Crystal & Space group & Theory & Crystallographic density D$_{x}$ [g/cm3] & avg. NN distance r$_{NN}$ [Å] & Lattice constant a [Å] & Cell parameter along the b axis [Å] & Lattice constant c [Å] & avg. distance from Cd to its 4 NNs [Å] \\
\hline
ordered Mg$_{0.5}$Cd$_{0.25}$Hg$_{0.25}$S$_{0.25}$Se$_{0.75}$ & Amm2 & hybrid DFT (HSE06) & 4.883 & 2.548 & 4.254 & 8.492 & 11.87 & 2.636 \\